DFT results

A C atom (in C9H21O3Ti; bonded to H, O and 2 C; one of 3 alike) of the adsorbed product of the step O-H* + Ti(OiPr)4 → O-Ti(OiPr)3* + iPrOH on hydroxylated (001) face of anatase-phase TiO2 bearing 4.7 terminal OH groups per square nanometer (adsorbed at an areal density of 0.78/nm²) was studied in HSE06 ΔSCF on r²SCAN+rVV10 geometries (remark: not checked against measurements; the real surface's full reconstruction is left out; the product may have lower forms), where its core-level C 1s binding-energy shift (relative to C bonded to H, O and 2 C in gaseous Ti(OiPr)4) equals -0.59 eV. A surface O atom (bonded to Ga and In, and to Al of the adsorbate; 1.2 Å below the adsorbate-free surface's top heavy atom) beside the adsorbed product of the step O-AlMe2* + H2O → O-AlMe(OH)* + CH4 (earlier: AlMe3 monomer binds at O-H and loses Me as CH4) on amorphous InGaZnO4 bearing 6.9 OH groups per square nanometer (adsorbed at an areal density of 0.86/nm²) was studied in r²SCAN ΔSCF on r²SCAN+rVV10 geometries (remark: its lab check passed, but had no case like this; one small patch, and a learned potential made the glass; the surface is metastable, as it has a lower form; the product may have lower forms), where its EB(O 1s) (adsorbate-free surface E_vac = 0, calibrated to one experimental line) equals 535.38 eV, its O 1s core-level shift with respect to the substrate line equals 0.83 eV, its initial-state component of the O 1s binding energy shift with respect to the substrate line equals 0.10 eV and its ΔBE_final(O 1s) vs. substrate peak equals 0.73 eV. Within r²SCAN+rVV10, the reaction [C5H6O2]H* + Hf(NEtMe)4 → [C5H6O2]Hf(NEtMe)3* + HNEtMe (Hf(NEtMe)4 = tetrakis(ethylmethylamido)hafnium) at a full inhibitor layer of acetylacetone (enol) (bound by Hacac → C5H7O2* + ½ H2; 2.5 per nm²) on bare Ru(0001) surface (cell footprint 1.57 nm²) is found to have a Bader partial charge on the reacting O atom in the transition-state structure of -1.25 e, a Bader partial charge on the reacting H atom in the transition-state structure of 0.52 e, a Bader partial charge on the reacting Hf atom in the transition-state structure of 2.38 e and a Bader partial charge on the reacting N atom in the transition-state structure of -1.23 e. Within r2SCAN, the coincidence interface of Rh(111) with TiN(001) (16:11 surface unit cells, twist angle 4.3°, in-plane strain in TiN of 2.4% and -0.8%) (remark: an idealized interface) is found to have a lowest formation energy of an interfacial Rh vacancy (against bulk Rh) of 1.12 eV and a lowest formation energy of an interfacial Rh interstitial (against bulk Rh) of 3.88 eV. Within B2GP-PLYP-D3(BJ)//ωB97X-D3(BJ), the gas-phase dissociative electron attachment e⁻ + SnCl3(NMe2) → SnCl2(NMe2) + Cl⁻ (remark: not checked against measurements) is found to have a thermochemical onset at 0 K of -0.29 eV. Within rev-vdW-DF2//r²SCAN+rVV10, the reaction [C4H4N]* + MoO2Cl2 → Cl* + [C4H4N]MoO2Cl* at a full inhibitor layer of pyrrole (bound by pyrrole → C4H4N* + ½ H2; 3.9 per nm²) on clean (100) surface of TiN (cell footprint 1.78 nm²) (remark: not checked against measurements; other bonds change too) is found to have a ΔE, separated reactants → adsorbed products of -1.40 eV. Nb on Ge's site in alpha-GeTe [R3m] was studied in HSE06, where its dNN(Nb–Te) at q = +1 equals 2.86 Å, its Nb off-site displacement, q = +1 equals 0.32 Å, its dNN(Nb–Te) at q = 0 equals 2.87 Å and its Nb off-site displacement, q = 0 equals 0.23 Å. Within r2SCAN, an O atom (neighbours Zn at 1.94 Å (which has 4 O), Zn at 1.97 Å (4 O), In at 2.13 Å (6 O); 2.43 Å from the defect) at an O vacancy (charge +2; the missing O was bonded to 4 In; nearest metals In at 2.1 Å, In at 2.3 Å, In at 2.3 Å, In at 2.6 Å and Zn at 3.0 Å) in amorphous ternary oxide containing indium and zinc in a mole ratio of 1 to 1 (remark: such values missed their lab check; a learned potential made the glass) is found to have a ¹⁷O quadrupole coupling C_Q (eQV_zz/h) of 3.78 MHz and a quadrupolar asymmetry of 0.72.